First-principles data

r2SCAN predicts that Ta4W5 (I4/mmm) has a cell volume per atom of 16.7 Å3/atom.